DFT results

| Compound | System | Method | Remark | Result |
|---|---|---|---|---|
| N2 adsorbed on GaN(0001) with NH2 on 3/4 of the top Ga atoms and NH3 on the remaining 1/4 | coverage 0.95 per nm², intact | HSE06-D3//r²SCAN+rVV10 | not checked against measurements; the slab has an unscreened polarization field | ΔE_ads (negative means binding) -0.11 eV |
| WF6 adsorbed on fluorinated bixbyite In2O3(111), with 10.1 F per nm² | coverage 0.56 per nm², intact | rev-vdW-DF2//r²SCAN+rVV10 | not checked against measurements; one of several forms of this termination; a bond of the surface opens | ΔE_ads (negative means binding) -0.58 eV |
| CpH adsorbed on Al-terminated D023-ZrAl3(110) | - | rev-vdW-DF2 | this method missed its lab check | binding energy to the surface (negative if bound) -1.19 eV; E_form using CH4 gas and H2 gas as references 4.81 eV |
| NO on Mo(110) in the presence of preadsorbed acac (2.3 ligands/nm²) | 1.75 nm² cell, acac: acetylacetonate | optB88-vdW//rev-vdW-DF2 | the same calculation in rev-vdW-DF2 missed its lab check on clean surfaces; the layer has a lower arrangement that the search missed | binding energy to the surface (negative if bound) -3.58 eV |
| SiMe4 adsorbed on α-cristobalite SiO2(101) with 4.9 F per nm² | coverage 0.61 per nm², intact | RPBE-D3//r²SCAN+rVV10 | not checked against measurements | ΔE_ads (negative means binding) -0.35 eV |
| SiCl2 adsorbed on bare monoclinic ZrO2(-111) | coverage 0.75 per nm², intact | rev-vdW-DF2//r²SCAN+rVV10 | not checked against measurements | ΔE_ads (negative means binding) -2.69 eV |
| H2O adsorbed on Ir(111) precovered with 2.9 CH2CHCH2 per nm² | 1.03 nm² cell | optB88-vdW//rev-vdW-DF2 | the same calculation in rev-vdW-DF2 missed its lab check on clean surfaces | binding energy to the surface (negative if bound) -0.39 eV |
| W(NtBu)2(NMe2)2 adsorbed on bare Ti(0001) | coverage 0.64 per nm², intact | r²SCAN+rVV10 | this method missed its lab check; partly dissociated, with a bond stretched by over 18%; the slab's magnetism is unchecked; the slab's magnetism is probably much exaggerated; at best metastable, as a reacted form is lower in r2SCAN+rVV10 | ΔE_ads (negative means binding) -4.71 eV |